Computed values

At the r2SCAN level, monoclinic silver mercuric iodide (Ag2HgI4) [P2_1] shows a D_calc of 5.72 g cm⁻³, a formation energy with respect to competing phases of 15 meV per atom and a cohesive energy (E_coh) of 1.93 eV atom⁻¹. Experiment gives Ag2HgI4 (I-4) a density of 6.02 g/cm³.
According to r2SCAN+D4, averaged at 300 K, IrTe6Br3 [R-3c] has an avg. m_h* of 1.08 mₑ.
At the r2SCAN+rVV10 level, Ba2BiScO5 [I4mm] shows a computed band gap of 3.06 eV.
According to DD-r2SCANH with spin-orbit coupling, orthorhombic ordered K0.5Li0.5I [Pna2_1] has a DD-r²SCANH direct–fundamental gap difference E_g,dir − E_g of 0.00 eV.